[HISS] an O vacancy holding one H in amorphous Ga-Sn-Zn oxide (Ga:Sn:Zn = 1:2:4) (remark: a learned potential made the glass; not checked against measurements; some of its traps are shallow in r2SCAN, and may ionise in a larger cell; at some sites another trap is over 1 eV lower): spread (1σ) of the +1/-1 defect transition level over sites = 0.29 eV, spread (1σ) of the +1/-1 defect transition level over sites, once any downhill hop has occurred in each charge state = 0.33 eV
[HISS] O at an interstitial site in amorphous Ga-Zn oxide (Ga:Zn = 1:1 at. ratio) (remark: a learned potential made the glass; not checked against measurements, and a related check on crystals missed): spread (1σ) of the 0/-2 defect transition level over sites = 0.23 eV, standard deviation across defect sites of the 0/-2 thermodynamic transition level measured from the valence band edge = 0.24 eV